DFT results

cubic Sr3AsCl3 (Pm-3m) / PBEsol / hole conductivity effective mass (directional harmonic mean) 0.355 m₀ / G_VRH 22.31 GPa / VRH Young's modulus 55.22 GPa / single-crystal elastic constant C11 86.20 GPa / single-crystal elastic constant C12 9.50 GPa
rhombohedral NaBiSn2O6 (R3) / r2SCAN+D3(BJ)-ATM / hole conductivity effective mass (directional harmonic mean) 1.729 m₀
Zn2ZrO4 (C2/m) / PBEsol / hole conductivity effective mass (directional harmonic mean) 1.133 m₀ / G_VRH 41.71 GPa / VRH Young's modulus 111.4 GPa / ν_H 0.335 / speed of sound (longitudinal, polycrystalline) 5.645 km/s
KCaP (P-62m) / TASK (remark: doubtful) / hole conductivity effective mass (directional harmonic mean) 1.831 m₀
monoclinic BaAgBr3 (C2/m) / r2SCAN / hole conductivity effective mass (directional harmonic mean) 1.022 m₀ / highest Γ-point phonon frequency of the simulation cell 155.6 1/cm
tetragonal Ba2ScNaO4 (P4/mmm) / SCAN+rVV10 / hole conductivity effective mass (directional harmonic mean) 0.868 m₀
orthorhombic LiHfNO (Pmmn) / OFR2 (remark: doubtful) / hole conductivity effective mass (directional harmonic mean) 0.428 m₀
tetragonal Cs2HfBr4I2 (I4/mmm) / PBEsol / hole conductivity effective mass (directional harmonic mean) 0.953 m₀ / G_VRH 6.00 GPa / VRH Young's modulus 15.16 GPa / highest Γ-point phonon frequency of the simulation cell 194.3 1/cm / ν_H 0.263 / speed of sound (longitudinal, polycrystalline) 1.937 km/s
tetragonal NaInTe2 (P-4m2) / PBEsol+D3(BJ) (remark: doubtful) / hole conductivity effective mass (directional harmonic mean) 0.880 m₀
Sr2HgO3 (I4/mmm) / HLE17 (remark: doubtful) / hole conductivity effective mass (directional harmonic mean) 0.988 m₀
rhombohedral Ca2LaTaO6 (R-3) / r2SCAN / hole conductivity effective mass (directional harmonic mean) 2.871 m₀
cubic LiHfIrGe (F-43m) / r2SCAN / hole conductivity effective mass (directional harmonic mean) 0.613 m₀
B3N2As (C222) / PBEsol / hole conductivity effective mass (directional harmonic mean) 0.316 m₀ / G_VRH 215.3 GPa / VRH Young's modulus 500.3 GPa / ν_H 0.162 / H_V (empirical estimate) 32.52 GPa
cubic TaIrSi (F-43m) / WC / hole conductivity effective mass (directional harmonic mean) 0.690 m₀
trigonal CaTlSbCl6 (P312) / MVS / hole conductivity effective mass (directional harmonic mean) 1.280 m₀
Zn2TiGeO6 (R3) / BEEF-vdW / hole conductivity effective mass (directional harmonic mean) 2.627 m₀ / G_VRH 83.46 GPa / VRH Young's modulus 215.3 GPa / highest Γ-point phonon frequency of the simulation cell 713.2 1/cm / alloy formation enthalpy from the R3c parent compounds ZnTiO3 and ZnGeO3 -3.465 meV per atom / ν_H 0.290
BiSbNb2O8 (Cm) / LDA (remark: doubtful) / hole conductivity effective mass (directional harmonic mean) 2.159 m₀
rhombohedral Na2MgHgF6 (R3) / r2SCAN (remark: doubtful) / hole conductivity effective mass (directional harmonic mean) 4.646 m₀
rhombohedral Zn7SeTe6 (R3m) / PBEsol / hole conductivity effective mass (directional harmonic mean) 0.195 m₀ / G_VRH 24.54 GPa / VRH Young's modulus 63.57 GPa / single-crystal elastic constant C11 89.75 GPa / single-crystal elastic constant C12 35.31 GPa
trigonal HgZn3S3Se (P3m1) / LDA / hole conductivity effective mass (directional harmonic mean) 0.285 m₀
Ba2AlGeP (P21/m) / HLE17 (remark: doubtful: the gap is so narrow that the bands may be inverted) / hole conductivity effective mass (directional harmonic mean) 0.248 m₀
Ca3Al3Si2TaO14 (P321) / LDA (remark: doubtful) / hole conductivity effective mass (directional harmonic mean) 2.977 m₀
monoclinic NaLi5O6 (Cm) / PBEsol+D3 / hole conductivity effective mass (directional harmonic mean) 2.761 m₀ / alloy formation enthalpy from the C2/m parent compounds LiO and NaO 13.16 meV per atom
rhombohedral Cs2AuCl (R3m) / PBEsol (remark: doubtful) / hole conductivity effective mass (directional harmonic mean) 4.971 m₀
trigonal Ba3HfSn2O9 (P-3m1) / PBEsol (remark: doubtful) / hole conductivity effective mass (directional harmonic mean) 1.101 m₀
YAgSSe (R-3m) / r2SCAN / hole conductivity effective mass (directional harmonic mean) 1.128 m₀ / E − E(P21) 38.10 meV per atom
monoclinic Cs2Al2Sb2S (C2/m) / LDA / hole conductivity effective mass (directional harmonic mean) 0.397 m₀
trigonal Cs6OTe2 (P-3m1) / r2SCAN (remark: doubtful) / hole conductivity effective mass (directional harmonic mean) 1.750 m₀
tetragonal CaFe2S4 (I4/m) / r2SCAN / hole conductivity effective mass (directional harmonic mean) 1.126 m₀ / highest spin moment of any atom 3.383 Bohr magnetons
rhombohedral Bi6WO12 (R-3) / PBEsol / hole conductivity effective mass (directional harmonic mean) 1.059 m₀ / G_VRH 32.36 GPa / VRH Young's modulus 86.73 GPa / single-crystal elastic constant C11 129.2 GPa / single-crystal elastic constant C12 66.36 GPa
CsGeSbI6 (P312) / r2SCAN+SOC (remark: doubtful) / hole conductivity effective mass (directional harmonic mean) 3.768 m₀
beta-silyl rubidium / PBEsol / hole conductivity effective mass (directional harmonic mean) 1.442 m₀ / G_VRH 7.79 GPa / VRH Young's modulus 19.56 GPa / ν_H 0.256 / speed of sound (longitudinal, polycrystalline) 3.216 km/s / shear sound speed (polycrystalline) 1.842 km/s